With r²SCAN+rVV10, we obtain for TlCu₂TaS₄ (Ama2, #40) a m_h* along the heaviest direction of 4.56 mₑ, a vertical energy spacing from the valence band edge to the next band below of 0.57 eV, a minimum energy separation to the next conduction band for states near the CBM of 0.04 eV and a minimum energy spacing between the highest and second-highest valence bands near the band edge of 0.09 eV.

Calculations on AgAuCl₂ (C2/m, #12) with DFT-r2SCAN yield a m_h* along the heaviest direction of 13.17 mₑ, a vertical energy spacing from the valence band edge to the next band below of 0.67 eV, a minimum energy separation to the next conduction band for states near the CBM of 3.12 eV, a minimum energy spacing between the highest and second-highest valence bands near the band edge of 0.28 eV, a maximum electron or hole effective mass over all directions (r2SCAN) of 13.17 mₑ and a heavier of the conduction- and valence-band density-of-states masses with the r²SCAN functional of 2.89 mₑ.

Calculations on K2SrCdSb2 (Pmc21) with r²SCAN+rVV10 yield a m_h* along the heaviest direction of 3.26 mₑ, a vertical energy spacing from the valence band edge to the next band below of 0.05 eV, a minimum energy separation to the next conduction band for states near the CBM of 0.83 eV, a minimum energy spacing between the highest and second-highest valence bands near the band edge of 0.00 eV, an averaged effective mass of the heavier carrier type (electron or hole) of 0.62 mₑ and an electron–hole directional contrast of 6.0.

With DFT-r2SCAN, we obtain for CaZn₂P₂ (P3̄m1, #164) a m_h* along the heaviest direction of 0.66 mₑ, a vertical energy spacing from the valence band edge to the next band below of 0.00 eV, a minimum energy separation to the next conduction band for states near the CBM of 1.55 eV, a minimum energy spacing between the highest and second-highest valence bands near the band edge of 0.00 eV and an averaged effective mass of the heavier carrier type (electron or hole) of 0.38 mₑ.

Calculations on alpha-SnO (P4/nmm) with DFT-r2SCAN yield a m_h* along the heaviest direction of 2.25 mₑ, a vertical energy spacing from the valence band edge to the next band below of 3.00 eV, a minimum energy separation to the next conduction band for states near the CBM of 0.00 eV, a minimum energy spacing between the highest and second-highest valence bands near the band edge of 3.00 eV and a r²SCAN mean in-plane hole mass of 2.25 mₑ.

With r²SCAN+rVV10, we obtain for BiMnTe2I (R3m) a m_h* along the heaviest direction of 4.41 mₑ, a vertical energy spacing from the valence band edge to the next band below of 0.18 eV, a minimum energy separation to the next conduction band for states near the CBM of 0.08 eV and a minimum energy spacing between the highest and second-highest valence bands near the band edge of 0.03 eV.

Calculations on CaP₂Br₂ (P2₁, #4) with r²SCAN+rVV10 (remark: or more) yield a m_h* along the heaviest direction of 50 mₑ.

With DFT-r2SCAN, we obtain for Cs₂AgGeCl₅ (Ima2, #46) a m_h* along the heaviest direction of 45.87 mₑ, a vertical energy spacing from the valence band edge to the next band below of 0.01 eV, a minimum energy separation to the next conduction band for states near the CBM of 0.00 eV, a minimum energy spacing between the highest and second-highest valence bands near the band edge of 0.01 eV, an energy of the lowest opposite-spin conduction state above the conduction band minimum of 0.00 eV and an energy separation between the VBM and the opposite-spin valence band edge of 0.00 eV.

With DFT-r2SCAN, we obtain for AuCrS₄ (P2/m, #10) a m_h* along the heaviest direction of 0.91 mₑ, a vertical energy spacing from the valence band edge to the next band below of 0.68 eV, a minimum energy separation to the next conduction band for states near the CBM of 0.11 eV and a minimum energy spacing between the highest and second-highest valence bands near the band edge of 0.62 eV.

With DFT-r2SCAN, we obtain for Ag₃BiO₃ (I4₁, #80) a m_h* along the heaviest direction of 17.82 mₑ, a vertical energy spacing from the valence band edge to the next band below of 0.07 eV, a minimum energy separation to the next conduction band for states near the CBM of 0.10 eV, a minimum energy spacing between the highest and second-highest valence bands near the band edge of 0.00 eV, an energy of the lowest opposite-spin conduction state above the conduction band minimum of 0.00 eV and an energy separation between the VBM and the opposite-spin valence band edge of 0.00 eV.

Calculations on BaMnSbF (P4/nmm, #129) with DFT-r2SCAN (remark: or more) yield a m_h* along the heaviest direction of 50 mₑ.

Calculations on La2O2Se (P-3m1) with DFT-r2SCAN yield a m_h* along the heaviest direction of 3.27 mₑ, a density of states effective mass of holes m_dh of 2.44 mₑ, a vertical energy spacing from the valence band edge to the next band below of 0.00 eV and a minimum energy spacing between the highest and second-highest valence bands near the band edge of 0.00 eV.

With r²SCAN+rVV10, we obtain for ICl₃ (P1̄, #2) a m_h* along the heaviest direction of 4.54 mₑ, a vertical energy spacing from the valence band edge to the next band below of 0.60 eV, a minimum energy separation to the next conduction band for states near the CBM of 0.31 eV, a minimum energy spacing between the highest and second-highest valence bands near the band edge of 0.40 eV, an energy of the lowest opposite-spin conduction state above the conduction band minimum of 0.00 eV and an energy separation between the VBM and the opposite-spin valence band edge of 0.00 eV.

Calculations on Ag3In3Te4I4 (P-4) with r²SCAN+rVV10 yield a m_h* along the heaviest direction of 1.82 mₑ, a vertical energy spacing from the valence band edge to the next band below of 0.00 eV, a minimum energy separation to the next conduction band for states near the CBM of 0.72 eV and a minimum energy spacing between the highest and second-highest valence bands near the band edge of 0.00 eV.

With r²SCAN+rVV10, we obtain for NaNbN₂ (P6₃/mmc, #194) a m_h* along the heaviest direction of 1.06 mₑ, a vertical energy spacing from the valence band edge to the next band below of 0.00 eV, a minimum energy separation to the next conduction band for states near the CBM of 0.33 eV and a minimum energy spacing between the highest and second-highest valence bands near the band edge of 0.00 eV.

With r²SCAN+rVV10, we obtain for Bi₂InSe₄Cl (R3m, #160) a m_h* along the heaviest direction of 1.24 mₑ, a vertical energy spacing from the valence band edge to the next band below of 0.58 eV, a minimum energy separation to the next conduction band for states near the CBM of 0.24 eV, a minimum energy spacing between the highest and second-highest valence bands near the band edge of 0.23 eV and a mean valence-band hole mass parallel to the layers of 1.24 mₑ.

With DFT-r2SCAN, we obtain for anatase-type ZrO₂ (I4₁/amd, #141) a m_h* along the heaviest direction of 2.21 mₑ, a vertical energy spacing from the valence band edge to the next band below of 0.00 eV, a minimum energy separation to the next conduction band for states near the CBM of 0.85 eV and a minimum energy spacing between the highest and second-highest valence bands near the band edge of 0.00 eV.

Calculations on InSnSeCl (Pmn2₁, #31) with DFT-r2SCAN yield a m_h* along the heaviest direction of 9.08 mₑ, a vertical energy spacing from the valence band edge to the next band below of 0.32 eV, a minimum energy separation to the next conduction band for states near the CBM of 0.66 eV, a minimum energy spacing between the highest and second-highest valence bands near the band edge of 0.00 eV and an electron effective mass averaged in the layer plane from r2SCAN of 0.18 mₑ.

Calculations on NaZn2GaTe4 (I-42m) with r²SCAN+rVV10 yield a m_h* along the heaviest direction of 0.74 mₑ, a vertical energy spacing from the valence band edge to the next band below of 0.08 eV, a minimum energy separation to the next conduction band for states near the CBM of 1.08 eV, a minimum energy spacing between the highest and second-highest valence bands near the band edge of 0.02 eV, an energy of the lowest opposite-spin conduction state above the conduction band minimum of 0.00 eV and an energy separation between the VBM and the opposite-spin valence band edge of 0.00 eV.

Calculations on MgZn₂TeO₆ (R3, #146) with DFT-r2SCAN yield a m_h* along the heaviest direction of 5.96 mₑ, a vertical energy spacing from the valence band edge to the next band below of 0.03 eV, a minimum energy separation to the next conduction band for states near the CBM of 3.73 eV, a minimum energy spacing between the highest and second-highest valence bands near the band edge of 0.00 eV, an energy of the lowest opposite-spin conduction state above the conduction band minimum of 0.00 eV and an energy separation between the VBM and the opposite-spin valence band edge of 0.00 eV.

Calculations on Ga2CrS4 (C2/m) with r²SCAN+rVV10 yield a m_h* along the heaviest direction of 8.51 mₑ, a vertical energy spacing from the valence band edge to the next band below of 1.38 eV, a minimum energy separation to the next conduction band for states near the CBM of 0.17 eV and a minimum energy spacing between the highest and second-highest valence bands near the band edge of 1.23 eV.

With DFT-r2SCAN, we obtain for NbSe₂Br₂ (C2/m, #12) a m_h* along the heaviest direction of 5.03 mₑ, a density of states effective mass of holes m_dh of 3.30 mₑ, a vertical energy spacing from the valence band edge to the next band below of 1.10 eV and a minimum energy spacing between the highest and second-highest valence bands near the band edge of 0.84 eV.

Calculations on MgAl₂Te₄ (R3̄m, #166) with r²SCAN+rVV10 (remark: or more) yield a m_h* along the heaviest direction of 50 mₑ.

With r²SCAN+rVV10, we obtain for CdI2-type MnI₂ a m_h* along the heaviest direction of 5.44 mₑ, a vertical energy spacing from the valence band edge to the next band below of 0.12 eV, a minimum energy separation to the next conduction band for states near the CBM of 0.00 eV and a minimum energy spacing between the highest and second-highest valence bands near the band edge of 0.00 eV.